CoCu$_{4}$Ge (space group P2$_{1}$/m, monoclinic) by r2SCAN meta-GGA -> average volume per atom 11.8 A^3/atom